InGaZnO4 in a low-density amorphous state at 5.24 g/cm³, O atom (bonded to 3 Ga at 1.87 to 1.91 Å), pristine, quenched model 4 | r²SCAN (remark: such values missed their lab check; a learned potential made the glass) | ¹⁷O NMR quadrupolar coupling parameter C_Q 5.69 MHz | EFG tensor asymmetry 0.18